Computed values

r²SCAN+DMFT at 600 K with a fixed double counting predicts that FeCo3Al2 in P4/mmm, no. 123 has a T_vis of a 10 nm metal film from DMFT of 25 %, a band gap in the paramagnetic state (DMFT optics) of 0.0 eV, an optical spectral weight ratio SW_DMFT/SW_band (0.5 eV cutoff) of 73 %, an α(5000 nm) from DMFT of 21.2 per μm, a 5000 nm optical reflectivity within DMFT of 79 % and a solar absorptance αs of a planar surface (DMFT) of 40.9 %. r²SCAN+DMFT at 600 K with a fixed double counting gives Co6H in P-31m, no. 162 a T_vis of a 10 nm metal film from DMFT of 22 %, a band gap in the paramagnetic state (DMFT optics) of 0.0 eV, an optical spectral weight ratio SW_DMFT/SW_band (0.5 eV cutoff) of 74 %, an α(5000 nm) from DMFT of 48.2 per μm, a 5000 nm optical reflectivity within DMFT of 92 % and a solar absorptance αs of a planar surface (DMFT) of 26 %. r²SCAN+DMFT at 600 K with a fixed double counting gives TbFe2Ge2 in I4/mmm (remark: 4f levels left out) a T_vis of a 10 nm metal film from DMFT of 29 %, a band gap in the paramagnetic state (DMFT optics) of 0.0 eV, an optical spectral weight ratio SW_DMFT/SW_band (0.5 eV cutoff) of 69 %, an α(5000 nm) from DMFT of 22.4 per μm, a 5000 nm optical reflectivity within DMFT of 79 % and a solar absorptance αs of a planar surface (DMFT) of 48.3 %. r²SCAN+DMFT at 600 K with no U on the anions and a fixed double counting gives Mn2As in P4/nmm, no. 129 a T_vis of a 10 nm metal film from DMFT of 30 %, a band gap in the paramagnetic state (DMFT optics) of 0.0 eV, an optical spectral weight ratio SW_DMFT/SW_band (0.5 eV cutoff) of 56 %, an α(5000 nm) from DMFT of 18.6 per μm, a 5000 nm optical reflectivity within DMFT of 76 % and a solar absorptance αs of a planar surface (DMFT) of 48.1 %. r²SCAN+DMFT at 600 K with a fixed double counting gives CrCoSi in Pnma, no. 62 a T_vis of a 10 nm metal film from DMFT of 26 %, a band gap in the paramagnetic state (DMFT optics) of 0.0 eV, an optical spectral weight ratio SW_DMFT/SW_band (0.5 eV cutoff) of 89 %, an α(5000 nm) from DMFT of 17.9 per μm, a 5000 nm optical reflectivity within DMFT of 76 % and a solar absorptance αs of a planar surface (DMFT) of 43.7 %. r²SCAN+DMFT at 600 K with a fixed double counting predicts that MnFeGa in Pnma has a T_vis of a 10 nm metal film from DMFT of 24 %, a band gap in the paramagnetic state (DMFT optics) of 0.0 eV, an optical spectral weight ratio SW_DMFT/SW_band (0.5 eV cutoff) of 62 %, an α(5000 nm) from DMFT of 23.2 per μm, a 5000 nm optical reflectivity within DMFT of 81 % and a solar absorptance αs of a planar surface (DMFT) of 42.4 %. r²SCAN+DMFT at 600 K with a fixed double counting gives Mn3Co in Cmcm a T_vis of a 10 nm metal film from DMFT of 18 %, a band gap in the paramagnetic state (DMFT optics) of 0.0 eV, an optical spectral weight ratio SW_DMFT/SW_band (0.5 eV cutoff) of 62 %, an α(5000 nm) from DMFT of 31.0 per μm, a 5000 nm optical reflectivity within DMFT of 85 % and a solar absorptance αs of a planar surface (DMFT) of 31.2 %.